In3Ga2As2Sb3 (space group C2); DFT-r2SCAN; average As nearest-neighbor distance: 2.469 Å
NbS3SeW (space group Pm), neutral vacant W site (Va_{W}), 36-atom cell, chemical potentials of the pure elements; PET-OMAD-S (machine-learned potential) (remark: doubtful: it includes the strain energy of another functional's geometry); E_form: 5.88 eV
AgLa2Pd4Si3 (space group P-4m2), Li substitutional on Pd (Li_{Pd}) (site 2 of 3), 1 in every 16 substituted; r2SCAN+SOC (remark: doubtful: it includes the strain energy of another functional's geometry); substitutional energy: 1.06 eV
U2W(100) surface (space group I4/mmm), 5.1 Å thick; r2SCAN+SOC (remark: doubtful: it includes the strain energy of another functional's geometry); γ_surf: 2.44 J/m2